DFT results

Ta4Ge3P (#166)
functional: PET-MAD-S 1.6 (machine-learned potential)
formation enthalpy: -0.09 eV per atom

BaYSe2F (#123)
functional: r²SCAN
bulk elastic modulus: 60 GPa

Sr2Pt3AuSn4 (#115)
functional: GGA-PBEsol
V/N: 23.1 Å³ per atom

MoIr5Si4 (#123)
functional: GGA-PBEsol
remark: without LO-TO splitting
highest phonon wavenumber at q = 0 (without LO–TO splitting): 450 cm^-1

YbNiIn5 (#123)
functional: GGA-PBEsol
remark: doubtful
D(E) averaged from about 0.2 eV below to about 0.2 eV above EF: 0.369 states/eV per atom

Ca6Mg2CN (#123)
functional: HSE
computed band-gap energy: 0.00 eV

LaY5Sc2O12 (#1), 3 GPa
functional: r²SCAN
median optical transition energy: 9.273 eV

CoCr2Se4 (#12), -1.5% isotropic strain within the (001) plane
functional: GGA-PBEsol
V/N: 16.7 Å³ per atom